TiPtNiZn (space group I-4m2), (100) surface plane, film thickness 5.7 Å; WC; electronic density of states near the Fermi level (within about 0.2 eV): 0.890 states/eV per atom